formula; symmetry; case; theory; remark; E_form [eV]
Pd3Se2; R32; neutral Se vacancy, in the palladium-rich limit, using a cell of 45 atoms; GGA-PBEsol; -; 2.3
In6AlP5Sb2; P1; neutral interstitial O atom, relative to the pure elements, supercell of 28 atoms; r2SCAN+D3(BJ); -; -2.7
Sr2Pd5P2; P4/mmm; neutral interstitial B atom, relative to the pure elements, supercell of 36 atoms; HSE; doubtful: it includes the strain energy of another functional's geometry; 0.4
Na4NiTeO6; P-1; neutral Na vacancy (site 1 of 5), relative to the pure elements, supercell of 48 atoms; HSE; doubtful: it includes the strain energy of another functional's geometry; 3.8
Y2Ni2Cu3; C2/m; neutral Cu-on-Ni antisite, relative to the pure elements, supercell of 28 atoms; MACE-MPA-0 (machine-learned potential); -; 0.1
LaHfNbN3; P2_1/m; neutral La vacancy, relative to the pure elements, supercell of 24 atoms; r2SCAN+SOC; doubtful: it includes the strain energy of another functional's geometry; 4.1
InGaAl2N4; Amm2; neutral In-on-Ga antisite, 32-atom cell, from the pure elements; HSE; doubtful: it includes the strain energy of another functional's geometry; 1.2
YCuS2; P21/c; neutral Cu vacancy, 32-atom cell, from the pure elements; GGA-PBEsol; -; 0.7
Sn2GeSi9; P3m1; neutral Sn vacancy (next to 3 Ge and 1 Si), relative to the pure elements, supercell of 48 atoms; HSE; doubtful: it includes the strain energy of another functional's geometry; 2.0
Hf3Zr2S6Se4; P3m1; neutral S vacancy (site 2 of 6), relative to the pure elements, supercell of 45 atoms; LDA; doubtful: it includes the strain energy of another functional's geometry; 3.8
TaCoAl2; P4/mmm; neutral Al-on-Co antisite, relative to the pure elements, supercell of 32 atoms; GGA-PBEsol; -; 1.9
In2Ga5P4As3; Cm; neutral In vacancy (site 1 of 2), relative to the pure elements, supercell of 28 atoms; r2SCAN+D4; -; 4.0
Zr2Ti4MoN7; P-1; neutral Ti vacancy (site 2 of 2), relative to the pure elements, supercell of 42 atoms; r2SCAN-L; doubtful: it includes the strain energy of another functional's geometry; 2.3
Pt9Pd2Zn; P4/mmm; neutral Pt vacancy (site 3 of 4), relative to the pure elements, supercell of 48 atoms; BEEF-vdW; doubtful: it includes the strain energy of another functional's geometry; 0.9
CoPt4Ni3Si4; Pm; neutral Pt vacancy (12-fold site), relative to the pure elements, supercell of 24 atoms; OFR2; doubtful: it includes the strain energy of another functional's geometry; 1.2
Cd7Se6Te; R3m; neutral Cd vacancy (site 7 of 7), relative to the pure elements, supercell of 42 atoms; HSE; doubtful: it includes the strain energy of another functional's geometry; 4.5
Ta2WMo2Si3; C2/c; neutral W-on-Ta antisite, relative to the pure elements, supercell of 32 atoms; GGA-PBEsol; -; 0.7
Hf2ZrTiO8; C2/m; neutral O vacancy (next to 1 Hf, 1 Ti and 1 Zr), relative to the pure elements, supercell of 36 atoms; HSE; doubtful: it includes the strain energy of another functional's geometry; 6.7
Y2Ir3Ga; R-3m; neutral Y-on-Ga antisite, relative to the pure elements, supercell of 48 atoms; r²SCAN; -; 1.7
W2VReS8; Pmm2; neutral S interstitial, 24-atom cell, from the pure elements; SCAN+rVV10; doubtful: it includes the strain energy of another functional's geometry; 2.6
CdHg2Te3; Pmm2; neutral Hg interstitial, 24-atom cell, from the pure elements; GGA-PBEsol; -; 1.2
HfTi6SiC4; P-6m2; neutral Ti vacancy (site 3 of 3), 48-atom cell, from the pure elements; r²SCAN; -; 7.5
Nb2AuC; R-3m; neutral Nb vacancy, relative to the pure elements, supercell of 28 atoms; r2SCAN+SOC; doubtful: it includes the strain energy of another functional's geometry; 3.5
Pb4SnS5; C2/m; neutral Pb vacancy (site 1 of 2), relative to the pure elements, supercell of 30 atoms; HSE; doubtful: it includes the strain energy of another functional's geometry; 1.5